r²SCAN run on Ni9N (C2/m, #12) finished: largest atomic moment = 0.81 μB, magnetisation = 0.00 T, size of the spin polarisation at Fermi level = 0.00 %, lead of parallel spins over the best other order = -9 meV per magnetic atom
rev-vdW-DF2 run on Hf25Te52 (R-3, #148) finished: volume = 30.7 Å³/atom
r2SCAN+rVV10 run on SiTeS (I2_12_12_1, #24) finished: density = 3.74 g/cm³, energy above competing phases = 46 meV/atom, cohesive energy = 3.84 eV/atom
r2SCAN+rVV10 run on HfF4 (I4/mmm) finished: formation energy = -3.97 eV/atom; vs experiment: HfF4 (monoclinic, C2/c): formation enthalpy = -461.4 kcal/mol (298 K)
r2SCAN+rVV10 run on CoGeMoSe6 (P1) finished: density = 5.76 g/cm³, energy above competing phases = 53 meV/atom, cohesive energy = 3.89 eV/atom, states at Fermi level = 0.18 per eV per atom
r²SCAN run on Ba2TaO5 (Immm, #71) finished: net magnetic moment = 0.12 μB/atom
LDA run on PtSe (R-3m, #166) finished: formation energy = -0.31 eV/atom
r2SCAN+rVV10 run on GeIr2O7 (P2_1/c, #14) finished: net magnetic moment = 0.00 μB/atom
r2SCAN+U run on SrCaCrTiO6 (P42/n) finished: bulk modulus = 191 GPa
r2SCAN+U run on MnScThO5 (Pbam, #55) finished: density = 6.81 g/cm³, energy above competing phases = 143 meV/atom
r²SCAN run on cobalt diarsenide (CoAs2) (Pa-3, #205) finished: calculated band gap = 0.00 eV; vs experiment: CoAs2 (P21/c): band gap = 0.35 eV (thermal gap, approximate)
r²SCAN run on NaBC2O6 (C2, #5) finished: formation energy = -1.82 eV/atom
r²SCAN run on Ca3Y2Sb4 (P2_12_12_1, #19) finished: formation energy = -1.29 eV/atom
r²SCAN run on MgPtSn2 (I4/mmm, #139) finished: net magnetic moment = 0.00 μB/atom
GGA-PBEsol run on antiperovskite MgNi3C finished: shear modulus = 61 GPa, Young's modulus = 166 GPa
r2SCAN+rVV10 run on Ga2MoO6 (P2/c, #13) finished: net magnetic moment = 0.00 μB/atom
r²SCAN run on RbNaZn2Se3 (C2/m, #12), without spin polarization finished: calculated band gap = 1.92 eV
r²SCAN run on LuYMn4 (F-43m, #216) finished: bulk modulus = 58 GPa
r2SCAN+rVV10 run on Sc2WTe5 (P1, #1) finished: density = 6.61 g/cm³, energy above competing phases = 47 meV/atom, cohesive energy = 4.57 eV/atom, states at Fermi level = 0.23 per eV per atom
r²SCAN run on V3Mn4C5 (P-3m1, #164), (01-12) slab finished: surface energy = 1.97 J/m2
r2SCAN+U run on BaNiTeO6 (P312, #149) finished: net magnetic moment = 0.00 μB/atom
HSE06 run on Al5N6 (Imm2, #44) finished: calculated least direct gap = 1.65 eV
r2SCAN+U run on YCuFeO4 (P2/m, #10) finished: density = 5.24 g/cm³, energy above competing phases = 54 meV/atom
GGA-PBEsol run on Zr5NbC5 (C2/m, #12) finished: logarithmic mean energy of the phonons that couple = 35.4 meV, London penetration depth without defects = 68 nm, coherence length without defects = 2390 nm, product of λ and the phonons' mean square energy = 789 meV²